YPdGa<sub>2</sub>Al<sub>4</sub> (space group #123), neutral Y self-interstitial (Y<sub>i</sub>), supercell of 32 atoms by r2SCAN => electronic density of states near the Fermi level (within about 0.4 eV) 0.300 states/eV per atom